DFT results

Calculations on a surface O atom (bonded to 2 La, and to Al of the adsorbate; 0.1 Å below the adsorbate-free surface's top heavy atom; one of 2 alike) beside the adsorbed product of the step O-H* + O-AlMeCl* → (O)2AlCl* + CH4 (earlier: AlMe2Cl monomer binds at O-H and loses Me as CH4) on hydroxyl-covered hexagonal La2O3(0001) bearing 10.0 OH groups per square nanometer (surface coverage 0.83 nm⁻²) with r²SCAN ΔSCF on r²SCAN+rVV10 geometries (remark: its lab check passed, but had no case like this; one of several forms of this termination; the surface is metastable, as it has a lower form; the substrate's O line converged slowly; the product may have lower forms) yield an O 1s CLS in the initial-state approximation, relative to the substrate peak of -0.23 eV.